Calculated properties

Q: What does PBE+D3(BJ) give for TiSnS3Se (P3m1)?
A: The unit-cell edge length a is 3.575 Å and the unit cell dimension c is 11.61 Å.

Task: estimate the GGA-PBE result for Na$_2$CoSnO$_4$ (C2/m, monoclinic).
Answer: unit-cell edge length a 10.99 Å, b-axis lattice constant 3.146 Å, unit cell dimension c 5.541 Å, crystallographic density D$_x$ 5.062 g/cm³, average nearest-neighbour interatomic distance 2.188 Å and conventional unit-cell parameter β 99.84 degrees

Q: What does GGA-PBE give for a Sn substitutional on In (SnIn) in InGaPAs (Pmm2, orthorhombic) (12.5% Sn)?
A: The unit-cell edge length a is 4.147 Å, the b-axis lattice constant is 4.144 Å, the unit cell dimension c is 5.886 Å, the average distance from the dopant site to its 4 nearest neighbors is 2.618 Å and the ΔV/V (per-atom volumes) is 1.108 %.

Task: estimate the GGA-PBE result for PtPdGeSi (P2$_1$/m, monoclinic).
Answer: unit-cell edge length a 5.744 Å, b-axis lattice constant 3.613 Å, unit cell dimension c 6.173 Å, crystallographic density D$_x$ 10.43 g/cm³, average nearest-neighbour interatomic distance 2.467 Å and conventional unit-cell parameter β 90.35 degrees

Q: What does GGA-PBE give for In$_5$Ga$_3$N$_8$ (P-4, tetragonal)?
A: The unit-cell edge length a is 4.873 Å, the unit cell dimension c is 9.661 Å, the crystallographic density D$_x$ is 6.481 g/cm³, the average nearest-neighbour interatomic distance is 2.046 Å and the In–neighbour distance averaged over the 4 closest atoms is 2.180 Å.

Q: What does r²SCAN give for a Zr substitutional on Sc (ZrSc) in Sc$_2$InN$_3$ (Immm, orthorhombic) (25% Zr)?
A: The unit-cell edge length a is 3.237 Å, the b-axis lattice constant is 4.575 Å, the unit cell dimension c is 9.692 Å, the average distance from the dopant site to its 6 nearest neighbors is 2.261 Å and the ΔV/V (per-atom volumes) is 1.315 %.

Q: What does GGA-PBE give for K substituting for Ca in Ca2Ge (I4/mmm) (under +1.5% of biaxial strain in the (001) plane, 1 in 16)?
A: The unit-cell edge length a is 5.174 Å, the unit cell dimension c is 7.226 Å, the average distance from the dopant site to its 4 nearest neighbors is 3.267 Å and the ΔV/V (per-atom volumes) is 0.586 %.

Task: estimate the GGA-PBEsol result for a N substitutional on O (NO) (site 2 of 4) in ZrSi$_3$O$_8$ (C2, monoclinic) (1 in 16) (remark: doubtful).
Answer: unit-cell edge length a 7.568 Å

Task: estimate the GGA-PBE result for a S substitutional on Cl (SCl) in LaCl$_3$ (P-3, trigonal) (1 in 18).
Answer: unit-cell edge length a 7.631 Å, unit cell dimension c 4.381 Å, average distance from the dopant site to its 11 nearest neighbors 3.301 Å and ΔV/V (per-atom volumes) 0.610 %

Q: What does PBE+D3(BJ) give for a N substitutional on Se (NSe) in WSSe (P-6m2, hexagonal) (1 in 8)?
A: The unit-cell edge length a is 3.196 Å, the unit cell dimension c is 12.46 Å, the average distance from the dopant site to its 3 nearest neighbors is 1.995 Å and the ΔV/V (per-atom volumes) is -1.186 %.

Q: What does r²SCAN give for a Nb substitutional on Hf (NbHf) (next to 6 C) in Hf$_4$C$_3$N (Pm-3m, cubic) (1 in 16)?
A: The unit-cell edge length a is 4.592 Å, the average distance from the dopant site to its 6 nearest neighbors is 2.273 Å and the ΔV/V (per-atom volumes) is -0.713 %.

Q: What does r2SCAN+rVV10 give for an As substitutional on Te (AsTe) (site 4 of 4) in Mo$_4$SSe$_3$Te$_4$ (P3m1, trigonal) (1 in 12)?
A: The unit-cell edge length a is 3.400 Å, the unit cell dimension c is 26.74 Å, the average distance from the dopant site to its 3 nearest neighbors is 2.541 Å and the ΔV/V (per-atom volumes) is -1.388 %.

Q: What does PBE+D3(BJ) give for As$_4$S$_3$Se$_3$ (Cm, monoclinic)?
A: The unit-cell edge length a is 13.06 Å, the b-axis lattice constant is 3.663 Å, the unit cell dimension c is 9.110 Å, the crystallographic density D$_x$ is 4.849 g/cm³, the average nearest-neighbour interatomic distance is 2.454 Å and the conventional unit-cell parameter β is 95.90 degrees.
Experimentally, As4S3Se3 (amorphous) has a density of 3.92 g/cm³.

Q: What does GGA-PBE give for a Ta substitutional on Zr (TaZr) in Mg$_2$Zr$_3$O$_8$ (P6$_3$mc, hexagonal) (1 in 6)?
A: The unit-cell edge length a is 6.339 Å, the unit cell dimension c is 9.510 Å, the average distance from the dopant site to its 6 nearest neighbors is 2.064 Å and the ΔV/V (per-atom volumes) is -0.726 %.

Q: What does GGA-PBE give for In$_2$AsSb (P-4m2, tetragonal)?
A: The unit-cell edge length a is 4.531 Å and the unit cell dimension c is 6.436 Å.

Task: estimate the r²SCAN result for Si substituting for C in HfNbC2 (P3m1) (1 in 18).
Answer: unit-cell edge length a 3.239 Å, unit cell dimension c 5.331 Å, average distance from the dopant site to its 8 nearest neighbors 2.480 Å and ΔV/V (per-atom volumes) 2.898 %

Task: estimate the GGA-PBE result for Ba substituting for Cs in α-CsCl (Pm-3m) (25% Ba).
Answer: unit-cell edge length a 4.128 Å, average distance from the dopant site to its 8 nearest neighbors 3.575 Å and ΔV/V (per-atom volumes) -5.122 %

Task: estimate the GGA-PBEsol result for Hf$_2$Zr$_2$MoC$_5$ (R-3m, rhombohedral).
Answer: unit-cell edge length a 3.231 Å and unit cell dimension c 39.63 Å

Q: What does r²SCAN give for GeSi$_3$ (P3m1, trigonal)?
A: The unit-cell edge length a is 3.883 Å and the unit cell dimension c is 19.01 Å.

Task: estimate the PBE+D3(BJ) result for a Bi substitutional on Te (BiTe) in HfSTe (P3m1, trigonal) (1 in 9).
Answer: unit-cell edge length a 3.710 Å, unit cell dimension c 6.309 Å, average distance from the dopant site to its 3 nearest neighbors 3.059 Å and ΔV/V (per-atom volumes) -0.436 %

Q: What does GGA-PBEsol give for TaNbN (P3m1, trigonal)?
A: The unit-cell edge length a is 3.100 Å, the unit cell dimension c is 4.801 Å, the crystallographic density D$_x$ is 11.96 g/cm³, the average nearest-neighbour interatomic distance is 2.152 Å and the shortest interatomic contact is 2.147 Å.

Q: What does LDA give for ZrPtSi$_2$ (Pmma, orthorhombic)?
A: The unit-cell edge length a is 7.335 Å, the b-axis lattice constant is 3.636 Å, the unit cell dimension c is 4.762 Å, the crystallographic density D$_x$ is 8.955 g/cm³, the average nearest-neighbour interatomic distance is 2.552 Å and the Si–neighbour distance averaged over the 8 closest atoms is 2.639 Å.

Q: What does GGA-PBE give for a Zn substitutional on Hg (ZnHg) in Hg$_4$Te$_3$Se (P-43m, cubic) (1 in 16)?
A: The unit-cell edge length a is 6.530 Å, the average distance from the dopant site to its 4 nearest neighbors is 2.663 Å and the ΔV/V (per-atom volumes) is -1.484 %.

Task: estimate the GGA-PBEsol result for GaAlNAs (P3m1, trigonal).
Answer: unit-cell edge length a 3.520 Å, unit cell dimension c 5.985 Å, crystallographic density D$_x$ 4.799 g/cm³, average nearest-neighbour interatomic distance 2.084 Å and shortest interatomic contact 1.969 Å

Q: What does GGA-PBEsol give for Mo substituting for Nb in C15 NbCr2 (Fd-3m) (1 in 8)?
A: The unit-cell edge length a is 6.852 Å, the average distance from the dopant site to its 16 nearest neighbors is 2.862 Å and the ΔV/V (per-atom volumes) is -0.726 %.

Task: estimate the GGA-PBE result for a N substitutional on O (NO) in MgO (I4/mmm, tetragonal) (under -1.2% of biaxial strain in the (001) plane, 1 in 16).
Answer: unit-cell edge length a 2.967 Å, unit cell dimension c 4.311 Å, average distance from the dopant site to its 6 nearest neighbors 2.141 Å and ΔV/V (per-atom volumes) 0.674 %

Q: What does GGA-PBE give for N substituting for C (site 4 of 4) in SnSi5C4Ge2 (P3m1) (1 in 12)?
A: The unit-cell edge length a is 3.408 Å, the unit cell dimension c is 17.38 Å, the average distance from the dopant site to its 4 nearest neighbors is 2.040 Å and the ΔV/V (per-atom volumes) is 0.280 %.

Task: estimate the GGA-PBE result for Hg$_6$S$_3$Se$_2$Te (P3m1, trigonal).
Answer: unit-cell edge length a 4.380 Å and unit cell dimension c 21.54 Å

Q: What does GGA-PBE give for Mo substituting for Fe in Co4Al3Fe (Im-3m) (1 in 4)?
A: The unit-cell edge length a is 5.729 Å, the average distance from the dopant site to its 8 nearest neighbors is 2.489 Å and the ΔV/V (per-atom volumes) is 1.589 %.

Task: estimate the GGA-PBEsol result for a slab cut parallel to the (100) plane of WP (about 8 Å thick).
Answer: unit-cell edge length a 3.228 Å, b-axis lattice constant 6.229 Å, average nearest-neighbour interatomic distance 2.434 Å and vertical height h between the lowest and highest atoms 7.406 Å

Q: What does GGA-PBE give for LaAgHf$_2$O$_6$ (Pmn2$_1$, orthorhombic)?
A: The unit-cell edge length a is 8.162 Å, the b-axis lattice constant is 5.873 Å and the unit cell dimension c is 5.687 Å.

Task: estimate the GGA-PBE result for a N substitutional on O (NO) in Ba$_2$ZrTiO$_6$ (Fm-3m, cubic) (8.33% N).
Answer: unit-cell edge length a 8.284 Å, average distance from the dopant site to its 2 nearest neighbors 2.108 Å and ΔV/V (per-atom volumes) 1.228 %